Computed values

- YAsTe (#129): PET-OMat-S (machine-learned potential) lowest optical phonon at the zone centre (negative if imaginary) -72.12 cm⁻¹
- GaBNP (P3m1), at 4 GPa: r2SCAN lowest optical phonon at the zone centre (negative if imaginary) 170.8 cm⁻¹, mean lattice thermal conductivity at 300 K 163.0 W/(m K), lattice thermal conductivity across the c axis at 300 K 188.6 W/(m K), lattice thermal conductivity along the c axis at 300 K 111.8 W/(m K), mean lattice thermal conductivity at 300 K with a single isotope of each element 175.9 W/(m K)
- Ta-W-Mo compound TaW2Mo (#71), at 8 GPa: PET-OMAD-S (machine-learned potential) lowest optical phonon at the zone centre (negative if imaginary) 148.8 cm⁻¹
- Sr2GaNbO6 (I4/m): PET-OMAD-S (machine-learned potential) lowest optical phonon at the zone centre (negative if imaginary) 26.55 cm⁻¹
- V-Ru compound VRu3 (#221): MACE-MPA-0 (machine-learned potential) lowest optical phonon at the zone centre (negative if imaginary) 93.41 cm⁻¹
- cesium rubidium calcium hydride (CsRbCaH4) (#107), +4.5% shear strain between [100] and [001]: r2SCAN lowest optical phonon at the zone centre (negative if imaginary) 53.50 cm⁻¹, mean electronic relative permittivity 2.909, long-wavelength refractive index (mean over directions) 1.706
- NH4I (#44), on the lattice of NH4At: r2SCAN lowest optical phonon at the zone centre (negative if imaginary) -106.9 cm⁻¹, mean electronic relative permittivity 2.678, long-wavelength refractive index (mean over directions) 1.636 [experimental value: unstrained NH4I (cubic, Fm-3m): refractive index = 1.7031 (at 589 nm, 298 K)]
- RbCl2F (#123), +1% uniaxial strain along [100]: PET-MAD-S 1.6 (machine-learned potential) lowest optical phonon at the zone centre (negative if imaginary) 64.84 cm⁻¹
- HfCrSi2C4 (#156): HISS lowest optical phonon at the zone centre (negative if imaginary) 51.77 cm⁻¹
- Mg-Pt-In compound MgPt2In (#139): HSE06 lowest optical phonon at the zone centre (negative if imaginary) 77.90 cm⁻¹
- zirconium palladium germanide (ZrPdGe) (#187): PET-OMat-S (machine-learned potential) lowest optical phonon at the zone centre (negative if imaginary) 86.38 cm⁻¹
- Hf2P2TeSe (#44): PET-OMat-S (machine-learned potential) lowest optical phonon at the zone centre (negative if imaginary) 89.12 cm⁻¹
- Co2ZnGe2 (P-3m1): PET-OMat-S (machine-learned potential) lowest optical phonon at the zone centre (negative if imaginary) 126.3 cm⁻¹
- Sc4BiSb3Te4 (I4mm): PBEsol lowest optical phonon at the zone centre (negative if imaginary) 43.63 cm⁻¹
- Zn2SiO4 (Imma): r2SCAN lowest optical phonon at the zone centre (negative if imaginary) 100.7 cm⁻¹
- hexagonal zinc telluride (#186), +1.2% biaxial strain in the (10-10) plane: PBEsol lowest optical phonon at the zone centre (negative if imaginary) 40.80 cm⁻¹
- L10 AuCu (P4/mmm), -1% uniaxial strain along [100]: EAM (force field) lowest optical phonon at the zone centre (negative if imaginary) 145.7 cm⁻¹
- Ga2Sb2TeS3Se2 (#1): HSE06 lowest optical phonon at the zone centre (negative if imaginary) 41.19 cm⁻¹
- Cu2HgSnSe2Te2 (#42), +0.5% uniaxial strain along [010]: SevenNet-0 (machine-learned potential) lowest optical phonon at the zone centre (negative if imaginary) 30.19 cm⁻¹
- Ba-Mg compound Ba4Mg (#87): PBEsol lowest optical phonon at the zone centre (negative if imaginary) 45.04 cm⁻¹
- Ni-Cu-Ag compound NiCuAg3 (#8): MACE-MPA-0 (machine-learned potential) lowest optical phonon at the zone centre (negative if imaginary) 90.27 cm⁻¹
- sodium ruthenium fluoride (NaRuF6) (#148), -0.5% biaxial strain in the (0001) plane: PBEsol (remark: doubtful: it relaxed to a cell whose proportions differ from the given one's by over 8%) lowest optical phonon at the zone centre (negative if imaginary) 43.91 cm⁻¹
- strontium copper phosphide (SrCuP) (#194): PET-MAD-S 1.6 (machine-learned potential) lowest optical phonon at the zone centre (negative if imaginary) 98.66 cm⁻¹
- Y-Ru-Au compound Y3Ru2Au (#123), -1.5% uniaxial strain along [100]: PBEsol lowest optical phonon at the zone centre (negative if imaginary) 57.72 cm⁻¹
- sodium rhodium sulfide (NaRhS2) (#166): LDA lowest optical phonon at the zone centre (negative if imaginary) 133.4 cm⁻¹
- In2Al2N3As (#35), at 4.5 GPa: PET-OMat-S (machine-learned potential) lowest optical phonon at the zone centre (negative if imaginary) 82.48 cm⁻¹
- Cs2TiBr4Cl2 (#139): PET-OMat-S (machine-learned potential) lowest optical phonon at the zone centre (negative if imaginary) 22.58 cm⁻¹
- W-Mn-Cr compound W2MnCr3 (#38): PBEsol lowest optical phonon at the zone centre (negative if imaginary) 118.4 cm⁻¹
- Pd2B (P63/mmc): r2SCAN lowest optical phonon at the zone centre (negative if imaginary) 40.77 cm⁻¹
- Ba-Pt-Zn-In compound BaPtZnIn (#160), -0.75% uniaxial strain along [0001]: PET-OMAD-S (machine-learned potential) lowest optical phonon at the zone centre (negative if imaginary) 59.44 cm⁻¹
- Ta-Ru-Al compound Ta4Ru3Al (#123): PET-OMAD-S (machine-learned potential) lowest optical phonon at the zone centre (negative if imaginary) 55.28 cm⁻¹
- Pt-Ni-Li-Au compound Pt4Ni6LiAu (#139), on the lattice of Pt4Pd6LiAu: PBEsol lowest optical phonon at the zone centre (negative if imaginary) 46.01 cm⁻¹